transition state in the aqueous oxidation of the Si-H bond of SiH(SiH3)2-H (a cluster model of silicon) by HOCl, 3 further explicit waters, etchant at 1 mol/L, one-step oxidation; at this point: Si-O forms, H-O forms, Si-H breaks, O-Cl breaks and H transfer by ωB97M-V/SMD//B3LYP-D4 → Si-H Wiberg bond order (bond to the leaving group) 0.62, intrinsic atomic orbital charge on the central Si 0.51 e, intrinsic atomic orbital charge on the leaving H -0.10 e, Si-O Wiberg bond order (forming bond) 0.45